First-principles data

Q: What does r2SCAN give for BiMoO4F [P21/c, No. 14]?
A: The elastic stiffness constant C46 is 6.0 GPa.

Task: estimate the r2SCAN result for WFe4Ir [F-43m].
Answer: elastic stiffness constant C11 332 GPa, elastic stiffness constant C12 179 GPa and elastic stiffness constant C44 136 GPa

Q: What does r2SCAN give for La8Co3Rh [Cm, No. 8]?
A: The elastic stiffness constant C11 is 45.2 GPa, the elastic stiffness constant C12 is 21.4 GPa, the elastic stiffness constant C13 is 19.6 GPa, the elastic stiffness constant C22 is 57.1 GPa, the elastic stiffness constant C23 is 22.1 GPa and the elastic stiffness constant C33 is 54.1 GPa.

Q: What does r2SCAN give for Pd6AuZn [C2/m, No. 12]?
A: The elastic stiffness constant C46 is -0.1 GPa.

Q: What does r2SCAN give for magnesium iron hydride (Mg2FeH6) [Fm-3m, No. 225]?
A: The elastic stiffness constant C11 is 182 GPa, the elastic stiffness constant C12 is 36.9 GPa and the elastic stiffness constant C44 is 63.7 GPa.

Q: What does r2SCAN give for plutonium trichloride (PuCl3) [P63/m, No. 176]?
A: The elastic stiffness constant C11 is 55.8 GPa, the elastic stiffness constant C12 is 21.5 GPa, the elastic stiffness constant C13 is 33.8 GPa, the elastic stiffness constant C33 is 74.1 GPa and the elastic stiffness constant C44 is 28.5 GPa.

Q: What does r2SCAN give for half-Heusler ZrIrSb?
A: The elastic stiffness constant C11 is 260 GPa, the elastic stiffness constant C12 is 114 GPa and the elastic stiffness constant C44 is 79.4 GPa.

Q: What does r2SCAN give for pyrochlore cadmium osmate?
A: The elastic stiffness constant C11 is 291 GPa, the elastic stiffness constant C12 is 137 GPa and the elastic stiffness constant C44 is 102 GPa.